| formula | symmetry | functional | lightness (L*) | a* | CIE 1976 b* coordinate | CIELAB chroma C* |
|---|---|---|---|---|---|---|
| Ca4AgInN2 | Amm2, no. 38 | r2SCAN | 70 | 0.00 | 5 | 5 |
| ScTiNi | Pnma | r2SCAN | 75 | 0.00 | 1 | 1 |
| ScRuRhSi | F-43m, no. 216 | r2SCAN | 75 | 0.00 | 11 | 11 |
| Ti3CrCo2 | P4/mmm | r2SCAN | 77 | -1 | -4 | 4 |